Calculations on thermal Rh ALD on Rh(100) with [Rh(hfac)(CO)<sub>2</sub>] as precursor and N<sub>2</sub>H<sub>4</sub> as co-reactant (doses: 10 Pa for 2 s then 100 Pa for 10 s, with 5 s purges, hfac: hexafluoroacetylacetonate) with a mean-field microkinetic model on r2SCAN+rVV10//rev-vdW-DF2 (worse than guessing on published processes) (remark: this model missed its lab check; the model has no sink for the precursor's carbon, so any that stays limits growth) yield an ALD window start temperature (temperature scan 50 to 400 °C) of 400 °C. With a mean-field microkinetic model on r2SCAN+rVV10//rev-vdW-DF2 (worse than guessing on published processes), we obtain for thermal atomic layer deposition of Cu on Cu(111) using [CuCl]3, O<sub>2</sub> and H<sub>2</sub>, pulsed in that order (doses: 10 Pa for 2 s then 100 Pa for 10 s then 100 Pa for 10 s, with 5 s purges) (remark: this model missed its lab check; growth may be false or begin too cold, as the functionals may put it too far downhill; saturation is unsure, as dense layers rebuild the surface) an ALD window start temperature (temperature scan 50 to 400 °C) of 150 °C and an atomic layer deposition window, upper temperature (scanned 50–400 °C) of 400 °C.